First-principles data

## silicon (100)-(2×1) with a single chlorine on each dimer atom, etch step (*Ge)2(*SiCl)SiCl + Cl(g) → (*Ge)2SiCl2 + *SiCl• (Cl• breaking the Si-Si dimer bond; Ge in place of two of the site's Si neighbours), 1.18 nm² cell
rev-vdW-DF2//r2SCAN+rVV10 results
remark: r2SCAN+rVV10 missed its lab check on barriers; its electronic state is in doubt; other bonds change too; semilocal DFT tends to lower or remove radicals' barriers; the etchant has already bound at the start; the path was followed in a higher electronic state; the saddle covers only part of the step; the saddle may be that of another motion
reverse barrier: 0.23 eV

## OH-terminated α-cristobalite SiO2(101), 4.9 single SiOH/nm², reaction O-Sn(NMe2)3* → O-SnH(NMe2)2* + MeN=CH2 (β-hydride elimination; following O-H* + Sn(NMe2)4 → O-Sn(NMe2)3* + HNMe2; the grafted Sn is bonded to one O of the surface), 1.63 nm² cell
RPBE//r2SCAN+rVV10 results
remark: not checked against measurements; other bonds change too
reverse barrier (from the adsorbed products): 1.51 eV